Simulation summary

[r2SCAN meta-GGA] Y₄Ru₂Zn₂BC in #51, periodic 2/2 multilayer: mean B–neighbor distance (2 nearest neighbors) = 1.945 Å